compound	symmetry	theory	nearest neighbours (Ga–O) [Å]	nearest neighbours (Al–O) [Å]
Ga3AlO6	P-1, no. 2	r2SCAN	1.83	1.87